Simulation summary

Formula & Space group & Case & Functional & Remark & Result \\
\hline
MnCoSi4 & No. 64 & - & r2SCAN meta-GGA & - & net magnetization 0.00 μB per atom \\
K2PrSbS4 & P2/c & (101) surface & r2SCAN+rVV10 & - & specific surface energy 0.40 J/m2 \\
LiMg2InSb4 & No. 7 & (011) surface plane & r2SCAN meta-GGA & - & specific surface energy 0.47 J/m2 \\
Pb3MoO6 & Cmc21 & - & Meep, on r2SCAN with the gap of HSE06 & - & extinction ratio of the wire-grid polarizer at 193 nm 39.3 dB; transmittance of the wire-grid polarizer at 193 nm 26 % \\
Bi4MnS7 & No. 164 & - & HSE06 hybrid DFT & - & theoretical minimum direct band gap 1.39 eV \\
Al2SnS4 & I4 & - & r2SCAN meta-GGA & - & net magnetization 0.00 μB per atom \\
Zn3Be2S5 & No. 5 & (30-1) surface plane & r2SCAN meta-GGA & - & specific surface energy 0.58 J/m2 \\
MgCd2P2 & P-3m1 & - & HSE06 hybrid DFT & - & theoretical minimum direct band gap 1.24 eV \\
MgSb2Se2S2 & C2/m & - & r2SCAN with the gap of HSE06, with independent particles & - & n_max at 1310 nm 2.97 \\
Ag2GaAlTe4 & I-42m & temperature: 600, bands: hse06, carriers: electrons, doping: 19 & strained cells' levels (r2SCAN, without spin-orbit coupling) & - & deformation potential Ξ of the conduction band 5.0 eV \\
Na2PdC4 & No. 12 & - & HSE06 hybrid DFT & - & theoretical minimum direct band gap 2.92 eV; density 3.04 g/cc; ΔE vs. competing phases 392 meV atom⁻¹ \\
Sc3Os4Sn & No. 229 & (411) surface plane & r2SCAN meta-GGA & - & specific surface energy 1.74 J/m2 \\
AgBi4Cu3O4S4 & No. 111 & - & Meep, on r2SCAN+rVV10 with the gap of HSE06 & - & ER of the wire-grid polarizer (WGP) at 248 nm 46.9 dB; transmittance of the wire-grid polariser at a wavelength of 248 nm 38 % \\
tantalum monocarbide (TaC) & No. 194 & - & r2SCAN+rVV10 & - & width of the photon-energy range with indefinite permittivity 0.00 eV; chroma C* 8; L* value 80; CIE a* -4; CIELAB b* 7; minimum plasma energy over polarizations 3.31 eV \\
RbTlIn2TeSe3 & No. 5 & - & r2SCAN+rVV10 & - & density 6.07 g/cc; ΔE vs. competing phases 17 meV atom⁻¹; atomization energy per atom 3.21 eV/atom \\
AgO2 & P-3m1 & - & r2SCAN+rVV10, from the Fermi surface & - & directionally averaged Drude plasma energy 2.93 eV \\
Ca2Cu3O5 & No. 65 & - & r2SCAN+U & without scattering by spins & r2SCAN+U phonon thermal conductivity in the a direction at 300 K from Boltzmann transport theory 7.86 W m-1 K-1; lattice thermal conductivity along the b axis at 300 K (BTE, r2SCAN+U) 5.84 W m-1 K-1; phonon thermal conductivity in the c direction at 300 K from the BTE with r2SCAN+U force constants 5.26 W m-1 K-1; lattice thermal conductivity along the most conductive direction at 300 K (BTE, r2SCAN+U) 7.86 W m-1 K-1; r2SCAN+U BTE mean phonon thermal conductivity at 300 K neglecting phonon-isotope scattering 6.36 W m-1 K-1 \\
Nd2LuGa5O12 & No. 122 & - & r2SCAN meta-GGA & - & V/N 12.0 Å^3/atom \\
KLiO & Cmce & - & r2SCAN meta-GGA & - & density 2.36 g/cc; ΔE vs. competing phases 8 meV atom⁻¹; atomization energy per atom 3.32 eV/atom \\
MgNb2O4 & No. 194 & - & r2SCAN meta-GGA & without LO-TO splitting & highest-frequency Γ mode without LO–TO splitting 776 cm^-1 \\
Bi2SnS4 & No. 62 & - & r2SCAN with the gap of HSE06, with independent particles & - & Im(ñ) of the film at 365 nm 2.17; n_film(365 nm) 4.22 \\
Ta4CN & No. 12 & - & r2SCAN meta-GGA & - & shear modulus 139 GPa; Young's modulus of elasticity 358 GPa \\
tellurium(IV) oxide (TeO2) & No. 60 & (010) surface plane & r2SCAN meta-GGA & - & specific surface energy 0.22 J/m2 \\
Tm5Lu3O12 & R-3 & temperature: 300 & Boltzmann equation in r2SCAN & - & r2SCAN direction-averaged lattice thermal conductivity κL at 300 K 13.4 W m-1 K-1; smallest principal value of the lattice thermal conductivity tensor at 300 K from the Boltzmann transport equation with r²SCAN 13.19 W m-1 K-1; r2SCAN Boltzmann-transport lattice thermal conductivity anisotropy (highest/lowest direction) at 300 K 1.05; r2SCAN Boltzmann-equation mean phonon linewidth relative to frequency at 300 K 1.26 %; wave-like tunneling fraction of the lattice thermal conductivity at 300 K from the Boltzmann transport equation with r2SCAN 5.98 % \\
FeGa3N4 & Pmm2 & - & r2SCAN meta-GGA & - & V/N 11.4 Å^3/atom \\
TiNb2 & P-3m1 & - & r2SCAN+rVV10 & - & shear modulus 38 GPa; Young's modulus of elasticity 105 GPa \\
Na2ScIn3Te6 & No. 164 & - & the Boltzmann equation for a metal (on r2SCAN's electron-phonon coupling, with PBEsol's spin-orbit correction) & - & conduction-electron mean free path at 300 K calculated with r2SCAN plus any correction for spin-orbit interaction 11.1 nm; resistivity due to phonon scattering at 300 K, calculated with the r2SCAN functional and any correction for spin-orbit interaction 62.44 micro-ohm cm; electrical resistivity of a square nanowire 8 nm wide at 300 K (r2SCAN, with any SOC correction) 66.4 micro-ohm cm; electron Drude lifetime τD at T = 300 K from r2SCAN, with spin–orbit correction if any 11.6 fs; electrical resistivity anisotropy ratio (max/min) 67.07; electrical resistivity due to phonon scattering at 300 K along the least resistive direction 41.94 micro-ohm cm \\
TiTa2Re2 & No. 139 & (110) surface plane & DFT (PBEsol) & - & workfunction 4.72 eV \\
RuBe2Si & P4/mmm & - & DFT (PBEsol) & - & minimum plasma energy ħω_p over all directions 4.77 eV; largest principal value of the plasma frequency tensor 6.20 eV; plasma energy along the a direction 4.77 eV; Drude plasma frequency for E ∥ b 4.77 eV; plasma frequency ωp along c 6.20 eV; square root of the Fermi-surface average of v_F² 7.39 10⁵ m/s \\
Ni2BeSi3 & No. 115 & - & r2SCAN meta-GGA & - & E_form -0.36 eV/atom \\
LaNiO2(O2) & No. 2 & - & r2SCAN+U & - & V/N 12.9 Å^3/atom \\
Sc2HfPt3 & Cmcm & - & r2SCAN meta-GGA & - & net magnetization 0.00 μB per atom \\